Simulation summary

DFT (r2SCAN) predicts that a Zn atom (bonded to 4 O; 3.78 Å from the defect) at an O vacancy with one H 2.6 Å away (charge +1; as H on metal; the missing O was bonded to 1 In and 3 Zn; the metals nearest to the vacant site are Zn at 2.4 Å, Zn at 2.6 Å, Zn at 2.7 Å, In at 2.9 Å and Zn at 3.1 Å) in amorphous indium zinc oxide with an atomic In:Zn ratio of 1:5 (remark: such values missed their lab check; a learned potential made the glass; includes a lasting rearrangement of the glass; the sign means little, as η is near 1) has a zinc-67 quadrupolar coupling C_Q of -26.0 MHz and an asymmetry parameter of the nuclear quadrupole interaction of 0.97.

HSE06 on r2SCAN geometries gives a Zn atom (with a share of the trapped electrons; neighbours O at 1.99, 2.03 and 2.13 Å; nearest metal Zn at 2.63 Å; 1.54 Å from the defect) at an O vacancy (charge 0; the missing O was bonded to 1 Ga and 3 Zn; nearest metals Zn at 1.5 Å, Zn at 1.6 Å, Zn at 1.9 Å, Ga at 1.9 Å and Zn at 3.7 Å) in amorphous gallium zinc oxide with an atomic Ga:Zn ratio of 1:1 (remark: such values missed their lab check; a learned potential made the glass) a zinc-67 quadrupolar coupling C_Q of 24.1 MHz and an asymmetry parameter of the nuclear quadrupole interaction of 0.59.

LAK on r2SCAN geometries gives a Zn atom (bonded to 4 O; 3.93 Å from the defect) at an O vacancy holding two H (charge +2; as one H on metal and a hydroxyl; the missing O was bonded to 1 In and 2 Zn; nearest metals Zn at 1.7 Å, In at 2.1 Å, Zn at 2.5 Å, In at 3.4 Å and In at 3.5 Å) in amorphous indium zinc oxide with an atomic In:Zn ratio of 2:1 (remark: such values missed their lab check; a learned potential made the glass; the sign means little, as η is near 1) a zinc-67 quadrupolar coupling C_Q of -12.6 MHz.

HSE06 on r2SCAN geometries predicts that a Zn atom (bonded to 4 O; 3.56 Å from the defect) at an O vacancy (charge 0; the missing O was bonded to 3 In and 2 Zn; nearest metals Zn at 1.6 Å, In at 1.9 Å, In at 2.4 Å, Zn at 2.4 Å and In at 2.7 Å) in amorphous In-Zn oxide (In:Zn = 1:2) (remark: such values missed their lab check; a learned potential made the glass; includes a lasting rearrangement of the glass) has a zinc-67 quadrupolar coupling C_Q of -9.3 MHz.

DFT (r2SCAN) gives a Zn atom (bonded to 4 O; 3.60 Å from the defect) at interstitial H (charge -1; as H on metal; nearest metals Zn at 1.6 Å, Zn at 1.9 Å, Zn at 2.7 Å, Ga at 2.9 Å and Zn at 3.3 Å) in amorphous InGaZnO_x (In/Ga/Zn molar ratio 1/3/6) (remark: such values missed their lab check; a learned potential made the glass; usually not the lowest form at this charge; includes a lasting rearrangement of the glass) a zinc-67 quadrupolar coupling C_Q of 27.4 MHz and an asymmetry parameter of the nuclear quadrupole interaction of 0.36.

DFT (r2SCAN) gives a Zn atom (bonded to 4 O; 3.79 Å from the defect) at an O vacancy (charge +2; the missing O was bonded to 3 Ga; nearest metals Ga at 1.7 Å, Ga at 2.4 Å, Ga at 2.7 Å, Ga at 2.9 Å and Ga at 3.2 Å) in amorphous gallium zinc oxide with an atomic Ga:Zn ratio of 5:1 (remark: such values missed their lab check; a learned potential made the glass) a zinc-67 quadrupolar coupling C_Q of 17.8 MHz and an asymmetry parameter of the nuclear quadrupole interaction of 0.65.

HSE06 on r2SCAN geometries gives a Zn atom (bonded to 4 O at 1.92 to 1.99 Å) (the lower in coupling of 2 such) in amorphous indium zinc oxide with an atomic In:Zn ratio of 1:3 (undefected host, quenched structure no. 6) (remark: such values missed their lab check; a learned potential made the glass; the sign means little, as η is near 1) a zinc-67 quadrupolar coupling C_Q of 9.3 MHz.

HSE06 on r2SCAN geometries predicts that a Zn atom (neighbours O at 1.95, 1.96 and 2.05 Å; H at 1.64 Å; nearest metal Zn at 2.65 Å; 1.64 Å from the defect) at an O vacancy holding two H (charge +2; as one H on metal and a hydroxyl; the missing O was bonded to 1 Ga and 3 Zn; nearest metals Zn at 1.7 Å, Zn at 2.0 Å, Zn at 2.9 Å, Ga at 3.0 Å and Zn at 3.1 Å) in amorphous gallium zinc oxide with an atomic Ga:Zn ratio of 1:2 (remark: such values missed their lab check; a learned potential made the glass; includes a lasting rearrangement of the glass) has a zinc-67 quadrupolar coupling C_Q of 15.7 MHz and an asymmetry parameter of the nuclear quadrupole interaction of 0.83.

DFT (r2SCAN) gives a Zn atom (bonded to 4 O; to 5 O without the defect; 2.27 Å from the defect) at an O vacancy holding one H (charge +1; as H on metal; the missing O was bonded to 1 Ga and 3 Zn; nearest metals Ga at 1.7 Å, Zn at 2.0 Å, Zn at 2.3 Å, Zn at 2.4 Å and Zn at 3.4 Å) in amorphous gallium zinc oxide with an atomic Ga:Zn ratio of 1:5 (remark: such values missed their lab check; a learned potential made the glass) a zinc-67 quadrupolar coupling C_Q of -29.2 MHz and an asymmetry parameter of the nuclear quadrupole interaction of 0.42.

LAK on r2SCAN geometries gives a Zn atom (bonded to 3 O; 3.16 Å from the defect) at an O vacancy with one H 3.5 Å away (charge -1; as H on metal; the missing O was bonded to 3 In and 1 Zn; the metals nearest to the vacant site are Zn at 1.5 Å, Zn at 1.7 Å, Zn at 1.8 Å, Zn at 2.4 Å and Zn at 3.2 Å) in InGaZnO₄ in the amorphous phase (remark: such values missed their lab check; a learned potential made the glass; metals trap two of the electrons, and in HSE06 such forms are almost never as stable as charge +1; includes a lasting rearrangement of the glass) a zinc-67 quadrupolar coupling C_Q of 51.6 MHz.

DFT (r2SCAN) predicts that a Zn atom (bonded to 4 O at 1.90 to 2.06 Å) in amorphous InGaZnO_x (In/Ga/Zn molar ratio 5/1/6) (undefected host, quenched structure no. 5) (remark: such values missed their lab check; a learned potential made the glass) has a zinc-67 quadrupolar coupling C_Q of 19.3 MHz and an asymmetry parameter of the nuclear quadrupole interaction of 0.62.

HSE06 on r2SCAN geometries predicts that a Zn atom (bonded to 4 O; 2.13 Å from the defect) at an O vacancy (charge +2; the missing O was bonded to 1 In and 2 Zn; nearest metals Zn at 2.1 Å, Zn at 2.1 Å, In at 2.5 Å, In at 3.4 Å and Zn at 3.5 Å) in amorphous In-Zn oxide (In:Zn = 1:1) (remark: such values missed their lab check; a learned potential made the glass) has a zinc-67 quadrupolar coupling C_Q of -18.5 MHz.

HSE06 on r2SCAN geometries predicts that a Zn atom (bonded to 4 O; 3.33 Å from the defect) at an O vacancy holding one H (charge +1; as H on metal; the missing O was bonded to 2 In and 2 Zn; nearest metals Zn at 2.0 Å, In at 2.1 Å, In at 2.4 Å, Zn at 2.5 Å and Zn at 3.5 Å) in amorphous InGaZnO_x (In/Ga/Zn molar ratio 2/1/3) (remark: such values missed their lab check; a learned potential made the glass) has a zinc-67 quadrupolar coupling C_Q of 22.2 MHz.

DFT (r2SCAN) predicts that a Zn atom (bonded to 4 O at 1.89 to 2.14 Å) in amorphous InGaZnO_x (In/Ga/Zn molar ratio 2/3/1) (undefected host, quenched structure no. 8) (remark: such values missed their lab check; a learned potential made the glass) has a zinc-67 quadrupolar coupling C_Q of 26.1 MHz and an asymmetry parameter of the nuclear quadrupole interaction of 0.69.

DFT (r2SCAN) predicts that a Zn atom (bonded to 3 O; to 4 O without the defect; 2.48 Å from the defect) at an O vacancy with one H 3.0 Å away (charge -1; as H on metal; the missing O was bonded to 2 Ga and 2 Zn; the metals nearest to the vacant site are Ga at 1.1 Å, Ga at 1.7 Å, Zn at 2.5 Å, Ga at 3.2 Å and Zn at 3.4 Å) in amorphous gallium zinc oxide with an atomic Ga:Zn ratio of 2:1 (remark: such values missed their lab check; a learned potential made the glass; metals trap two of the electrons; includes a lasting rearrangement of the glass) has a zinc-67 quadrupolar coupling C_Q of 42.8 MHz and an asymmetry parameter of the nuclear quadrupole interaction of 0.43.

HSE06 on r2SCAN geometries predicts that a Zn atom (bonded to 5 O; to 4 O without the defect; 3.03 Å from the defect) at an O vacancy with one H 3.5 Å away (charge -1; as H on metal; the missing O was bonded to 2 In and 1 Zn; the metals nearest to the vacant site are In at 1.6 Å, Zn at 1.7 Å, Zn at 1.8 Å, In at 3.6 Å and Zn at 4.0 Å) in amorphous In-Ga-Zn oxide (In:Ga:Zn = 2:1:2) (remark: such values missed their lab check; a learned potential made the glass; metals trap two of the electrons, and in HSE06 such forms are almost never as stable as charge +1) has a zinc-67 quadrupolar coupling C_Q of 13.1 MHz.

HSE06 on r2SCAN geometries gives a Zn atom (bonded to 4 O at 1.90 to 2.00 Å) in amorphous In-Ga-Zn oxide (In:Ga:Zn = 1:1:2) (defect-free, quenched sample 8) (remark: such values missed their lab check; a learned potential made the glass) a zinc-67 quadrupolar coupling C_Q of -11.1 MHz.